Computed values

r2SCAN+U run on NiScF6 (R-3) finished: C15 = 5.7 GPa
HSE06 run on monoclinic HgAg2SiTe3Se (Cm, #8) finished: calculated band-gap energy = 0.9 eV
r2SCAN run on TiMn3Ir2Al2 (P-4m2) finished: ρλ along the worst axis = 135 ×10⁻¹⁶ Ω m²
r2SCAN run on cubic Sc3ZnC (scandium zinc carbide) (Pm-3m, #221) finished: B_0 = 100 GPa